First-principles data

monoclinic CoMg3Y [P2_1/m, No. 11] | r2SCAN | average Bader volume of Y 18.7 Å^3 | average Bader volume of Mg 15.2 Å^3 | average Bader volume of Co 42.9 Å^3
MnAs2O7 [P21] | r²SCAN+U | average Bader volume of Mn 6.6 Å^3 | average Bader volume of As 7.7 Å^3 | average Bader volume of O 15.2 Å^3
monoclinic BiAg2Ca8 [C2/m, No. 12] | r2SCAN | average Bader volume of Ca 21.9 Å^3 | average Bader volume of Ag 62.9 Å^3 | average Bader volume of Bi 70.5 Å^3
orthorhombic TiO2 (titanium dioxide) [Pnma, No. 62] | r2SCAN | average Bader volume of Ti 6.9 Å^3 | average Bader volume of O 12.8 Å^3
Y2Ni3RhGe4 [P-4m2] | r2SCAN | average Bader volume of Y 15.0 Å^3 | average Bader volume of Ni 14.5 Å^3 | average Bader volume of Rh 19.2 Å^3 | average Bader volume of Ge 17.1 Å^3
Hf5Zr2Co2Pd [P4/mbm] | r2SCAN | average Bader volume of Hf 17.5 Å^3 | average Bader volume of Zr 19.3 Å^3 | average Bader volume of Co 20.5 Å^3 | average Bader volume of Pd 25.1 Å^3
tetragonal Rh8Ni [I4/mmm, No. 139] | r2SCAN | average Bader volume of Ni 10.5 Å^3 | average Bader volume of Rh 13.8 Å^3
orthorhombic La4C2Cl5 [Immm, No. 71] | r²SCAN+rVV10 | average Bader volume of La 22.3 Å^3 | average Bader volume of C 15.3 Å^3 | average Bader volume of Cl 29.8 Å^3
triclinic C32H30S2 [P-1, No. 2] | r²SCAN+rVV10 | average Bader volume of C 10.9 Å^3 | average Bader volume of H 6.8 Å^3 | average Bader volume of S 24.9 Å^3
monoclinic C6H6Br3N [P2_1/m, No. 11] | r²SCAN+rVV10 | average Bader volume of C 10.2 Å^3 | average Bader volume of H 4.8 Å^3 | average Bader volume of N 12.4 Å^3 | average Bader volume of Br 38.3 Å^3
triclinic BiPb2Ba3O9 [P-1, No. 2] | r2SCAN | average Bader volume of Ba 23.6 Å^3 | average Bader volume of Pb 13.9 Å^3 | average Bader volume of Bi 13.3 Å^3 | average Bader volume of O 14.3 Å^3
tetragonal SnTi2Mg [P4/mmm, No. 123] | r2SCAN | average Bader volume of Mg 6.2 Å^3 | average Bader volume of Ti 17.8 Å^3 | average Bader volume of Sn 34.6 Å^3
tetragonal Sn2Pd2La [P4/nmm, No. 129] | r2SCAN | average Bader volume of La 23.6 Å^3 | average Bader volume of Pd 22.6 Å^3 | average Bader volume of Sn 22.6 Å^3
NaCrP2O7 [P21/c] | r²SCAN+U | average Bader volume of Na 8.8 Å^3 | average Bader volume of Cr 7.6 Å^3 | average Bader volume of P 2.8 Å^3 | average Bader volume of O 14.8 Å^3
orthorhombic Co5Fe6WY [Imm2, No. 44] | r2SCAN | average Bader volume of Y 14.2 Å^3 | average Bader volume of W 16.2 Å^3 | average Bader volume of Fe 12.4 Å^3 | average Bader volume of Co 13.0 Å^3
cubic Mg23Ce6Si [Fm-3m, No. 225] | r2SCAN | average Bader volume of Ce 28.4 Å^3 | average Bader volume of Mg 24.8 Å^3 | average Bader volume of Si 33.9 Å^3
tetragonal GaSiTe4 [I-4, No. 82] | r²SCAN+rVV10 | average Bader volume of Ga 17.9 Å^3 | average Bader volume of Si 16.4 Å^3 | average Bader volume of Te 38.5 Å^3
ScCuGa2 [Pnma] | r2SCAN | average Bader volume of Sc 11.6 Å^3 | average Bader volume of Cu 15.6 Å^3 | average Bader volume of Ga 18.2 Å^3
tetragonal Ga2ZnCa3 [P4/mmm, No. 123] | r2SCAN | average Bader volume of Ca 15.0 Å^3 | average Bader volume of Zn 32.7 Å^3 | average Bader volume of Ga 34.1 Å^3
face-centered cubic protactinium | r2SCAN | average Bader volume of Pa 25.1 Å^3
monoclinic Cu2La2P3 [C2/m, No. 12] | r2SCAN | average Bader volume of La 21.3 Å^3 | average Bader volume of Cu 13.9 Å^3 | average Bader volume of P 24.0 Å^3
tetragonal PtV2Si2 [P4/mbm, No. 127] | r2SCAN | average Bader volume of V 10.6 Å^3 | average Bader volume of Pt 22.5 Å^3 | average Bader volume of Si 13.4 Å^3
orthorhombic ZnCu2MgSr [Imm2, No. 44] | r2SCAN | average Bader volume of Sr 19.3 Å^3 | average Bader volume of Mg 7.9 Å^3 | average Bader volume of Cu 23.8 Å^3 | average Bader volume of Zn 25.7 Å^3
Fe2RhPt6 [C2/m] | r2SCAN | average Bader volume of Fe 9.7 Å^3 | average Bader volume of Rh 13.7 Å^3 | average Bader volume of Pt 16.4 Å^3
monoclinic AuNiY2 [P2_1/m, No. 11] | r2SCAN | average Bader volume of Y 16.5 Å^3 | average Bader volume of Ni 24.1 Å^3 | average Bader volume of Au 30.9 Å^3
orthorhombic Zn6AuTi2 [Cmmm, No. 65] | r2SCAN | average Bader volume of Ti 12.1 Å^3 | average Bader volume of Au 22.1 Å^3 | average Bader volume of Zn 15.3 Å^3
tetragonal InRhTi2 [P4/mmm, No. 123] | r2SCAN | average Bader volume of Ti 11.7 Å^3 | average Bader volume of Rh 20.6 Å^3 | average Bader volume of In 24.2 Å^3
monoclinic PtBa6P2 [C2/m, No. 12] | r²SCAN+rVV10 | average Bader volume of Ba 49.9 Å^3 | average Bader volume of Pt 46.4 Å^3 | average Bader volume of P 43.8 Å^3
triclinic C8H12N8O5 [P-1, No. 2] | r²SCAN+rVV10 | average Bader volume of C 5.8 Å^3 | average Bader volume of H 2.7 Å^3 | average Bader volume of O 16.5 Å^3 | average Bader volume of N 14.9 Å^3
K2TlCeCl6 [P21/c] | r²SCAN+U | average Bader volume of K 22.6 Å^3 | average Bader volume of Tl 32.8 Å^3 | average Bader volume of Ce 20.0 Å^3 | average Bader volume of Cl 37.3 Å^3
Fr2SbF8 [C2/m] | r2SCAN | average Bader volume of Fr 41.4 Å^3 | average Bader volume of Sb 8.2 Å^3 | average Bader volume of F 17.5 Å^3
tetragonal Fe4YSi6 [I-42m, No. 121] | r2SCAN | average Bader volume of Y 13.7 Å^3 | average Bader volume of Fe 12.6 Å^3 | average Bader volume of Si 14.5 Å^3